When the neutral vanadium vacancy in ZnV2O6 (zinc metavanadate) in C2/c, monoclinic (vanadium chemical potential at its upper limit) is calculated with r2SCAN+U, the energy of formation is 10.58 eV.
We ran an optimally tuned hybrid (PBE-based) on Na2AgP in Cmcm and found that its optimally tuned αSR is 24.1 % and its spread of the Wannier function used for tuning is 3.26 Å².
When HgGa4As4S in R3m, rhombohedral is calculated with HSE06+D3, the calculated smallest valence-to-conduction band separation at the same k-point is 1.29 eV, the calculated Eg (with SOC) is 1.18 eV, the calculated density is 5.98 g/cc and the ΔE vs. competing phases is 15 meV/atom.
When SnGe2O6 in Ibam, orthorhombic is calculated with HSE06, the calculated smallest valence-to-conduction band separation at the same k-point is 4.67 eV and the calculated Eg (with SOC) is 4.60 eV.